* tetragonal ScSnTe [P4/nmm, tetragonal]: r²SCAN formation energy from the elements -0.87 eV per atom
* monoclinic HfVI6 [C2/m, monoclinic], +1.5% biaxial strain in the (0001) plane: CHGNet 0.3.0+D3(BJ) (machine-learned potential) highest Γ-point phonon frequency of the simulation cell 140.8 cm-1, energy relative to the unstrained structure 0.935 meV atom⁻¹, average in-plane normal stress (+ tensile, − compressive) 0.307 GPa
* orthorhombic ZrAg5 [Cmmm, orthorhombic]: PET-OMat-S (machine-learned potential) GH 24.53 GPa, modulus of elasticity (Hill average) 67.74 GPa, Hill-averaged Poisson ratio 0.381, polycrystalline longitudinal sound velocity 3.689 km s⁻¹, transverse sound velocity vt of the polycrystalline aggregate 1.619 km s⁻¹, Debye temperature ΘD from the average sound velocity 205.2 K
* Mo3S2Se4 [P-3m1]: rVV10 (remark: without LO-TO splitting) maximum zone-center phonon frequency (no LO-TO splitting) 366 cm-1
* cubic Ba2TiTaO6 [Fm-3m, cubic]: DFT-LDA volume 12.7 Å³ per atom
* hexagonal TiCuAl [P63/mmc, hexagonal]: r²SCAN DOS within ~0.2 eV of EF 0.891 states/eV per atom, directionally averaged bare plasma frequency 3.932 eV, ab-plane unscreened plasma frequency 2.794 eV, free-carrier plasma energy in the c direction 5.547 eV, direction-averaged ρλ 9.437 10⁻¹⁶ Ω m², ρλ figure of merit for basal-plane transport 18.66 10⁻¹⁶ Ω m²
* monoclinic ZrNbTi2Si4 [Pm, monoclinic]: HSE computed band gap 0.00 eV
* tetragonal Zr4W [I4/m, tetragonal]: HSE volume 21.8 Å³ per atom
* tetragonal Fr2RbBiH2F4 [I4/mmm, tetragonal]: HSE volume 24.5 Å³ per atom
* Ag2In2SeSTe2 [C2]: HSE highest Γ-point phonon frequency of the simulation cell 290.8 cm-1, energy of mixing ΔE_mix (reference states: AgInSeTe and AgInSTe, both in space group I212121) -0.368 meV atom⁻¹
* trigonal MgLaNi2As2 [P-3m1, trigonal]: r²SCAN softest optical mode frequency at q = 0 (negative if unstable) 99.22 cm-1
* monoclinic Hg4At3Br5 [Cm, monoclinic]: r2SCAN+D3(BJ) (remark: doubtful: two programs disagree under rVV10) reciprocal of the direction-averaged inverse hole effective mass 0.754 m_e
* orthorhombic AtCl3 [Cmc21, orthorhombic], +5.4% shear strain between [100] and [001]: r2SCAN+D3(BJ) energy relative to the unstrained structure 1.219 meV atom⁻¹, stress in shear 0.229 GPa
* SnSi5 [I-4m2], at 1.5 GPa: SCAN0 computed band gap 1.71 eV
* Hg3SSe2 [Cc]: rVV10 (remark: doubtful: it includes the strain energy of another functional's geometry) formation energy from the elements -0.11 eV per atom
* cubic VInF3 [Pm-3m, cubic], -3% biaxial strain in the (111) plane: HSE highest Γ-point phonon frequency of the simulation cell 502.6 cm-1, maximum local spin moment 2.434 μ_B, energy relative to the unstrained structure 7.614 meV atom⁻¹, average in-plane normal stress (+ tensile, − compressive) -2.768 GPa
* tetragonal Ca3Mg2Al [P4/mmm, tetragonal]: GGA-PBEsol volume 28.2 Å³ per atom
* MgSc2Zn [Fm-3m]: MS-PBEl formation energy from the elements -0.17 eV per atom
* cubic Bi3AlO [Pm-3m, cubic]: GGA-PBEsol DOS within ~0.2 eV of EF 0.616 states/eV per atom, C11 108.6 GPa, C12 49.65 GPa, C44 -5.59 GPa
* tetragonal TiCoAgCu [P4mm, tetragonal], at 2 GPa: r2SCAN+rVV10 computed band gap 0.00 eV
* rhombohedral AgAs3 [R-3m, rhombohedral]: r2SCAN+D3(BJ)-ATM DOS within ~0.2 eV of EF 0.460 states/eV per atom, mean Fermi velocity ⟨vF⟩ 9.149 10⁵ m/s
* BGaAl3As5 [Imm2]: SevenNet-0 (machine-learned potential) (remark: without LO-TO splitting) maximum zone-center phonon frequency (no LO-TO splitting) 592 cm-1
* tetragonal NbF4 (niobium(IV) fluoride) [I4/mmm, tetragonal]: r2SCAN+rVV10 softest optical mode frequency at q = 0 (negative if unstable) 80.61 cm-1
* trigonal ZrSn3SSe7 [P3m1, trigonal]: r2SCAN+D3(BJ) reciprocal of the direction-averaged inverse hole effective mass 0.313 m_e